Simulation summary

Q: What does RPBE ΔSCF on r2SCAN+rVV10 geometries give for a surface Ta atom (bonded to 5 N, and to N of the adsorbate; 0.3 Å below the adsorbate-free surface's top heavy atom) beside intact adsorbed NO on bare cubic TaN(100), distorted (coverage 0.65 per nm²) (remark: its lab check passed, but had no case like this; the thin slab distorts; the surface is metastable, as it has a lower form; the slab is probably too thin, so it may be 0.4 eV off; its calibration, in a metal, may not carry over; a bond of the surface opens)?
A: The core-level Ta 4f7/2 binding energy (from the Fermi level, calibrated to one measured line) is 23.97 eV.